Calculated properties

PBE run on CoPtGeSi (Pm) finished: lattice constant a = 5.368 Å, lattice constant b = 3.530 Å, lattice constant c = 6.060 Å, β of the conventional cell = 90.64 °